DFT results

formula	symmetry	functional	net spin moment [Bohr magnetons per atom]
cubic Tl2HfCl6	Fm-3m	PBE	0.00
InAlO3	C2/m, monoclinic	PBE	0.00